Calculated properties

| formula | system | theory | remark | result |
|---|---|---|---|---|
| Zn + Ge system (two neutral atoms in free space) | lowest state identified, atoms colliding head-on, vs. initial relative kinetic energy | scalar-relativistic PBE0 | not checked against measurements | apsis of the collision at 1 eV 1.876 Å; apsis of the collision at 3 eV 1.731 Å; apsis of the collision at 10 eV 1.502 Å; apsis of the collision at 30 eV 1.261 Å; apsis of the collision at 100 eV 1.004 Å; apsis of the collision at 300 eV 0.794 Å |
| I + Hf system (two neutral atoms in free space) | lowest state identified, atoms colliding head-on, vs. initial relative kinetic energy | scalar-relativistic LDA | not checked against measurements; lacks spin-orbit coupling, which matters here | apsis of the collision at 1 eV 1.993 Å; apsis of the collision at 3 eV 1.925 Å; apsis of the collision at 10 eV 1.772 Å; apsis of the collision at 30 eV 1.555 Å; apsis of the collision at 100 eV 1.259 Å |
| O + Sb system (two neutral atoms in free space) | lowest state identified, atoms colliding head-on, vs. initial relative kinetic energy | scalar-relativistic PBE0 | not checked against measurements | apsis of the collision at 1 eV 1.451 Å; apsis of the collision at 3 eV 1.406 Å; apsis of the collision at 10 eV 1.301 Å; apsis of the collision at 30 eV 1.147 Å; apsis of the collision at 100 eV 0.917 Å; apsis of the collision at 300 eV 0.684 Å |
| Rh + W system (two neutral atoms in free space) | lowest state identified, atoms colliding head-on, vs. initial relative kinetic energy | scalar-relativistic MP2 | not checked against measurements | apsis of the collision at 1000 eV 0.720 Å; apsis of the collision at 3000 eV 0.531 Å |
| Li + Ar system (two neutral atoms in free space) | lowest state identified, atoms colliding head-on, vs. initial relative kinetic energy | scalar-relativistic r2SCAN | not checked against measurements | apsis of the collision at 1 eV 1.824 Å; apsis of the collision at 3 eV 1.545 Å; apsis of the collision at 10 eV 1.247 Å; apsis of the collision at 30 eV 0.960 Å; apsis of the collision at 100 eV 0.625 Å; apsis of the collision at 300 eV 0.4128 Å |
| an isolated pair of neutral Cl and V atoms | lowest electronic state found, head-on collision, by centre-of-mass energy | scalar-relativistic ωB97M-V | not checked against measurements | apsis of the collision at 1000 eV 0.4685 Å; apsis of the collision at 3000 eV 0.3079 Å |
| He + I system (two neutral atoms in free space) | lowest state identified, atoms colliding head-on, vs. initial relative kinetic energy | scalar-relativistic LDA | not checked against measurements | apsis of the collision at 1000 eV 0.2897 Å; apsis of the collision at 3000 eV 0.1662 Å |
| Be + Nb system (two neutral atoms in free space) | lowest state identified, atoms colliding head-on, vs. initial relative kinetic energy | scalar-relativistic CCSD(T) | not checked against measurements | apsis of the collision at 1 eV 1.762 Å; apsis of the collision at 3 eV 1.559 Å; apsis of the collision at 10 eV 1.268 Å; apsis of the collision at 30 eV 1.019 Å; apsis of the collision at 100 eV 0.766 Å; apsis of the collision at 300 eV 0.544 Å |
| P + Lu system (two neutral atoms in free space) | lowest state identified, atoms colliding head-on, vs. initial relative kinetic energy | scalar-relativistic r2SCAN | not checked against measurements | apsis of the collision at 1 eV 1.788 Å; apsis of the collision at 3 eV 1.709 Å; apsis of the collision at 10 eV 1.537 Å; apsis of the collision at 30 eV 1.304 Å; apsis of the collision at 100 eV 1.037 Å; apsis of the collision at 300 eV 0.797 Å |
| Li + As system (two neutral atoms in free space) | lowest state identified, atoms colliding head-on, vs. initial relative kinetic energy | scalar-relativistic LDA | not checked against measurements | apsis of the collision at 1000 eV 0.2748 Å; apsis of the collision at 3000 eV 0.1634 Å |
| Sn + Pb system (two neutral atoms in free space) | lowest state identified, atoms colliding head-on, vs. initial relative kinetic energy | scalar-relativistic PBE0 | not checked against measurements | apsis of the collision at 300 eV 1.038 Å; apsis of the collision at 1000 eV 0.777 Å; apsis of the collision at 3000 eV 0.571 Å |
| Mg + Ga system (two neutral atoms in free space) | lowest state identified, atoms colliding head-on, vs. initial relative kinetic energy | scalar-relativistic CCSD(T) | not checked against measurements | apsis of the collision at 1 eV 2.120 Å; apsis of the collision at 3 eV 1.877 Å; apsis of the collision at 10 eV 1.504 Å; apsis of the collision at 30 eV 1.175 Å; apsis of the collision at 100 eV 0.891 Å; apsis of the collision at 300 eV 0.675 Å |